DFT results

We ran r²SCAN on AuIrO4 (R-3m) and found that its mass per unit volume is 9.63 g cm⁻³, its energy above the lowest-energy combination of other phases is 55 meV/atom, its atomization energy per atom is 4.13 eV per atom and its N(E_F) is 0.32 per eV per atom.
When RuPoBr6 (R-3m) is calculated with r²SCAN+rVV10, the mass per unit volume is 4.30 g cm⁻³, the energy above the lowest-energy combination of other phases is 107 meV/atom and the atomization energy per atom is 2.60 eV per atom.
We ran r²SCAN+rVV10 on SnBiYO6 (P21/c) and found that its mass per unit volume is 7.31 g cm⁻³, its energy above the lowest-energy combination of other phases is 32 meV/atom and its atomization energy per atom is 5.20 eV per atom.
Experiment gives ScSi (Cmcm) a density of 3.36 g/cm³ (CrB type). When CrB-type ScSi is calculated with r²SCAN, the mass per unit volume is 3.35 g cm⁻³, the energy above the lowest-energy combination of other phases is -78 meV/atom, the atomization energy per atom is 5.22 eV per atom and the N(E_F) is 0.49 per eV per atom.
When Al3CdSb5 (P21) is calculated with r²SCAN+rVV10, the mass per unit volume is 4.74 g cm⁻³, the energy above the lowest-energy combination of other phases is 17 meV/atom and the atomization energy per atom is 3.11 eV per atom.
We ran r²SCAN on W2HfO6 (P-31m) and found that its mass per unit volume is 10.29 g cm⁻³, its energy above the lowest-energy combination of other phases is 179 meV/atom, its atomization energy per atom is 6.86 eV per atom and its N(E_F) is 0.29 per eV per atom.
Measurements on Ta3Ge (Fe3P type, I-4) find a density of 14.83 g/cm³ (X-ray density, X-ray powder diffraction). When A15 Ta3Ge (Pm-3n) (no spin) is calculated with r²SCAN, the mass per unit volume is 14.99 g cm⁻³, the atomization energy per atom is 7.13 eV per atom and the N(E_F) is 1.205 per eV per atom.
We ran r²SCAN on Ga3Fe (P2/c) and found that its mass per unit volume is 6.55 g cm⁻³, its energy above the lowest-energy combination of other phases is 148 meV/atom, its atomization energy per atom is 3.25 eV per atom and its N(E_F) is 0.44 per eV per atom.
We ran r²SCAN+U on VCuF4 (Cmmm) and found that its mass per unit volume is 4.31 g cm⁻³, its energy above the lowest-energy combination of other phases is 116 meV/atom and its N(E_F) is 0.54 per eV per atom.
When AlGa2Fe5 (I4/mmm) is calculated with r²SCAN, the mass per unit volume is 7.35 g cm⁻³, the energy above the lowest-energy combination of other phases is 91 meV/atom, the atomization energy per atom is 4.15 eV per atom and the N(E_F) is 0.56 per eV per atom.
When Al2AgCr (Pm) is calculated with r²SCAN, the mass per unit volume is 5.66 g cm⁻³, the atomization energy per atom is 3.41 eV per atom and the N(E_F) is 0.277 per eV per atom.
When TiAlN (I41md) is calculated with r²SCAN, the mass per unit volume is 4.16 g cm⁻³, the energy above the lowest-energy combination of other phases is 495 meV/atom, the atomization energy per atom is 5.27 eV per atom and the N(E_F) is 0.19 per eV per atom.